* Ge3Sn8C [P3m1], +1.5% (0001) biaxial strain: rMS-RPBEl density of states within about 0.4 eV of the Fermi energy 0.166 states/eV per atom